First-principles data

An O atom (bonded to 1 In, 1 Ga and 1 Zn; 3.67 Å from the defect) at an O vacancy (charge +2; the missing O was bonded to 2 In, 1 Ga and 1 Zn; nearest metals In at 2.0 Å, Zn at 2.1 Å, Ga at 2.3 Å, In at 2.8 Å and In at 2.8 Å) in a-InGaZnO4 cooled at a rate of 3 × 10¹² K/s was studied in DFT (r2SCAN) (remark: not checked against measurements; a learned potential made the glass; includes a lasting rearrangement of the glass; without the cell's charged background, about 0.2 eV higher per unit of positive charge; with the core hole its sign may differ), where its O 1s binding energy shift without final-state effects, relative to the O average in the defect-free film equals 0.05 eV and its initial-state O 1s core-level shift (CLS) from the same atom's binding energy in the pristine structure equals -0.26 eV.